{"formula": "Mo(110), with half a layer of O in threefold hollows (2×1)", "case": "surface Mo atom (bonded to 2 O and 10 Mo, and to C of the adsorbate; 1.0 Å below the adsorbate-free surface's top heavy atom) beside reacted GaEt3 (split into C4H10Ga (on O) and C2H5 (on Mo)), coverage 0.89 per nm²", "xc": "PBEsol ΔSCF on r2SCAN+rVV10 geometries", "remark": "its lab check passed, but had no case like this; other products may be lower", "core-level Mo 3d5/2 binding energy (from the Fermi level, calibrated to one measured line) [eV]": 228.32, "core-level Mo 3d5/2 binding-energy shift (relative to the substrate's own line) [eV]": 0.42}